DFT results

r2SCAN, for the best-conducting or the mean polarisation gives V3Te [Pm-3n] (remark: above a zero of ε1 at 0.65 eV that is too damped to count) an energy of the first plasmon for the polarisation of highest conductivity or averaged over polarisations of 20.97 eV. r2SCAN+rVV10, for the best-conducting or the mean polarisation predicts that BiLa2Te [R-3m] has an energy of the first plasmon for the polarisation of highest conductivity or averaged over polarisations of 1.16 eV. r2SCAN+rVV10, for the best-conducting or the mean polarisation gives PuBi2 [Cmcm] an energy of the first plasmon for the polarisation of highest conductivity or averaged over polarisations of 14.64 eV. r2SCAN+rVV10, for the best-conducting or the mean polarisation predicts that HgPbSe [Cmme] (remark: above a zero of ε1 at 0.65 eV that is too damped to count) has an energy of the first plasmon for the polarisation of highest conductivity or averaged over polarisations of 12.54 eV. r2SCAN+rVV10, for the best-conducting or the mean polarisation gives Ti4CN [Imma] (remark: above a zero of ε1 at 0.36 eV that is too damped to count) an energy of the first plasmon for the polarisation of highest conductivity or averaged over polarisations of 17.15 eV. r2SCAN+rVV10, for the best-conducting or the mean polarisation predicts that Mo3Ti5 [Pmm2] (remark: above a zero of ε1 at 2.93 eV that is too damped to count) has an energy of the first plasmon for the polarisation of highest conductivity or averaged over polarisations of 11.19 eV. r2SCAN, for the best-conducting or the mean polarisation gives AlFe8 [I4/mmm] (remark: above a zero of ε1 at 3.19 eV that is too damped to count) an energy of the first plasmon for the polarisation of highest conductivity or averaged over polarisations of 16.39 eV. r2SCAN, for the best-conducting or the mean polarisation predicts that Ga2Mg3Sr [P6/mmm] has an energy of the first plasmon for the polarisation of highest conductivity or averaged over polarisations of 11.43 eV. r2SCAN+rVV10, for the best-conducting or the mean polarisation gives FeB-type zirconium monogermanide (remark: above a zero of ε1 at 0.33 eV that is too damped to count) an energy of the first plasmon for the polarisation of highest conductivity or averaged over polarisations of 17.72 eV. r2SCAN, for the best-conducting or the mean polarisation predicts that SnV3 [Cmcm] (remark: above a zero of ε1 at 0.62 eV that is too damped to count) has an energy of the first plasmon for the polarisation of highest conductivity or averaged over polarisations of 18.24 eV. PBEsol, for the best-conducting or the mean polarisation predicts that ZnSc4 [I4/mmm] (wavelength: 633, thickness: 10) (remark: above a zero of ε1 at 1.86 eV that is too damped to count) has an energy of the first plasmon for the polarisation of highest conductivity or averaged over polarisations of 12.84 eV. r2SCAN, for the best-conducting or the mean polarisation gives Zn2Ni2Ge [P-3m1] (remark: above a zero of ε1 at 2.52 eV that is too damped to count) an energy of the first plasmon for the polarisation of highest conductivity or averaged over polarisations of 14.80 eV.